CoGa4Ir2 (#166), point defect Ru_Ir, substitution level 1/8 by hybrid DFT (HSE06) (remark: doubtful: it includes the strain energy of another functional's geometry) => substitution energy 0.78 eV
GeO5SnSr (#15), point defect Sb_Sn, substitution level 1/4 by PET-OMat-S (machine-learned potential) => substitution energy 1.35 eV
Co12P7Y2 (#174), point defect La_Y (15-fold site), substitution level 1/4 by PET-OMat-S (machine-learned potential) => substitution energy 0.93 eV
Ti5Si3 (P63/mcm), Hf substituting for Ti (8-fold site), 1 in 30 by PET-OMAD-S (machine-learned potential) => substitution energy 0.64 eV
zincblende HgS, point defect Ge_Hg, substitution level 1/16 by DFT-LDA (remark: doubtful: it includes the strain energy of another functional's geometry) => substitution energy 0.54 eV
ordered RbSbS0.5Se1.5 (#1), point defect Cs_Rb (next to 1 S and 5 Se), substitution level 1/8 by PET-MAD-S 1.6 (machine-learned potential) => substitution energy 0.01 eV
AgLa3Se7Si (#173), point defect S_Se (site 1 of 3), substitution level 1/28 by DFT (r2SCAN) => substitution energy -0.30 eV
Hf2NbS3Te3 (#156), point defect Bi_Te (site 2 of 3), substitution level 1/12 by r²SCAN+rVV10 (remark: doubtful) => substitution energy 1.45 eV
La3Ga4Cl (I4/mcm), Al substituting for Ga, 1 in 16 by AM05 (remark: doubtful: it includes the strain energy of another functional's geometry) => substitution energy 0.47 eV
Al5Ga3N7P (#156), point defect Si_Al (site 2 of 5), substitution level 1/15 by DFT (r2SCAN) (remark: doubtful: it includes the strain energy of another functional's geometry) => substitution energy 2.95 eV
ordered Hg0.25Zn0.75Se0.75Te0.25 (#156), point defect S_Te, substitution level 1/4 by vdW-DF2 (remark: doubtful: it includes the strain energy of another functional's geometry) => substitution energy -0.77 eV
ordered Hf0.875Ti0.125C (#166), point defect W_Hf (site 2 of 4), substitution level 1/21 by r²SCAN+SOC (remark: doubtful: it includes the strain energy of another functional's geometry) => substitution energy 2.08 eV
Ag4Al (#12), point defect Zn_Ag, substitution level 1/24 by SevenNet-0 (machine-learned potential) => substitution energy -0.10 eV
CuGeIrS4 (#74), point defect Si_Ge, substitution level 1/4 by DFT (PBEsol) => substitution energy -0.88 eV
P2PdSi3 (#1), point defect As_Si (site 6 of 6), substitution level 1/18 by DFT (PBEsol) => substitution energy 0.97 eV
S2Se2SnZr (#12), point defect Pt_Sn, substitution level 1/6 by PET-OMAD-S+D3(BJ) (machine-learned potential) => substitution energy 0.30 eV